Simulation summary

- ZnSnO2 (P4mm): HSE06@PBE theoretical energy band gap 2.19 eV
- Mg2Cd3Zn3O8 (P3m1), +2.4% uniaxial strain along [0001], other dimensions held: PBE0@PBE theoretical energy band gap 2.36 eV
- rock salt BaTe: GGA-PBE theoretical energy band gap 1.59 eV
- Rb$_3$K$_3$Cu$_2$O$_2$ (No. 115): PBE+U theoretical energy band gap 0.29 eV